Simulation summary

## cubic KBH4 [F-43m, cubic]
PBE0 results
PBE0 band gap: 8.18 eV

## hexagonal Ra10V6O25 [P-6, hexagonal]
PBE0 results
PBE0 band gap: 4.00 eV